Computed values

amorphous Al2O3 with 7.2 F atoms/nm², Ga atom (bonded to 3 C, and to O of the surface) of intact adsorbed GaEt3, areal coverage of 0.90 per square nanometer; PBEsol ΔSCF on r2SCAN+rVV10 geometries (remark: its lab check passed, but had no case like this; one small patch, and a learned potential made the glass; the surface is metastable, as it has a lower form; its calibration, in a metal, may not carry over; a bond of the surface opens); Ga 2p3/2 core-level binding energy (CLBE, from the surface's pre-adsorption vacuum level, aligned to one measured peak): 1123.67 eV
bare GaN (10-10) substrate, surface Ga atom (bonded to 3 N, and to Cl of the adsorbate; 0.1 Å below the adsorbate-free surface's top heavy atom; one of 2 alike) beside reacted Si2Cl6 (split into Cl4Si2 (on Ga and N) and 2 × Cl (on Ga)), areal coverage of 1.01 per square nanometer; r2SCAN ΔSCF on r2SCAN+rVV10 geometries (remark: its lab check passed, but had no case like this; its calibration, in a metal, may not carry over; other products may be lower); Ga 2p3/2 core-level binding energy (CLBE, from the surface's pre-adsorption vacuum level, aligned to one measured peak): 1122.81 eV
bare (010)-oriented β-Ga2O3 surface, surface Ga atom (bonded to H and 3 O; 0.1 Å above the adsorbate-free surface's top heavy atom) beside reacted Si2H6 (split into H5Si2 (on O) and H (on Ga)), areal coverage of 0.73 per square nanometer; HSE06 ΔSCF on r2SCAN+rVV10 geometries (remark: its lab check passed, but had no case like this; the surface is metastable, as it has a lower form; its calibration, in a metal, may not carry over; other products may be lower); Ga 2p3/2 core-level binding energy (CLBE, from the surface's pre-adsorption vacuum level, aligned to one measured peak): 1123.28 eV